Q: What does ωB97X-D3(BJ) give for the gas-phase oxidative addition MoCp2 + HI → MoHCp2I?
A: The Hirshfeld charge on the Mo in the first reactant is 0.36 e, the I-H distance (reacting bond in the second reactant) is 1.61 Å, the I-H Mayer bond order (reacting bond in the second reactant) is 0.99 and the Hirshfeld charge on the I in the second reactant is -0.06 e.

Q: What does ωB97X-D3(BJ) give for the addition reaction MoO2Cl2 + N2H4 → MoO(NH2NH)(OH)Cl2 in the gas phase?
A: The Hirshfeld charge on the Mo in the first reactant is 0.89 e, the H-N distance (reacting bond in the second reactant) is 1.02 Å and the H-N Mayer bond order (reacting bond in the second reactant) is 0.99.

Task: estimate the ωB97X-D3(BJ) result for the gas-phase oxidative addition Mo(CO)5 + H2O → MoH(OH)(CO)5.
Answer: Hirshfeld charge on the Mo in the first reactant 0.27 e, O-H distance (reacting bond in the second reactant) 0.96 Å, O-H Mayer bond order (reacting bond in the second reactant) 1.00 and Hirshfeld charge on the O in the second reactant -0.33 e

Q: What does ωB97X-D3(BJ) give for the addition reaction MoOF4 + H2 → MoH(OH)F4 in the gas phase?
A: The Hirshfeld charge on the Mo in the first reactant is 1.13 e, the H-H distance (reacting bond in the second reactant) is 0.76 Å and the H-H Mayer bond order (reacting bond in the second reactant) is 1.00.

Q: What does ωB97X-D3(BJ) give for the gas-phase reaction MoOCl4 + HOSiH2OSiH2OH → Mo(OSiH2OSiH2OH)(OH)Cl4 (second reactant: a molecular model of a pair of neighbouring silanols; surface modeled: silica)?
A: The Hirshfeld charge on the Mo in the first reactant is 0.82 e, the H-O distance (reacting bond in the second reactant) is 0.97 Å and the H-O Mayer bond order (reacting bond in the second reactant) is 0.93.

Task: estimate the ωB97X-D3(BJ) result for the gas-phase reaction Mo(cyclo[CH2CHCHCHCHCHCH])(CO)2 + SiH3NHSiH3 → MoH(cyclo[CH2CHCHCHCHCHCH])(N(SiH3)2)(CO)2 (second reactant: a molecular model of an imide bridge; surface modeled: silicon nitride).
Answer: Hirshfeld charge on the Mo in the first reactant 0.37 e, H-N distance (reacting bond in the second reactant) 1.01 Å and H-N Mayer bond order (reacting bond in the second reactant) 0.91

Task: estimate the ωB97X-D3(BJ) result for the gas-phase addition MoOCl4 + H2 → MoH(OH)Cl4.
Answer: Hirshfeld charge on the Mo in the first reactant 0.82 e, H-H distance (reacting bond in the second reactant) 0.76 Å and H-H Mayer bond order (reacting bond in the second reactant) 1.00

Q: What does ωB97X-D3(BJ) give for the addition reaction MoOCl4 + HI → Mo(OH)Cl4I in the gas phase?
A: The Hirshfeld charge on the Mo in the first reactant is 0.82 e, the H-I distance (reacting bond in the second reactant) is 1.61 Å and the H-I Mayer bond order (reacting bond in the second reactant) is 0.99.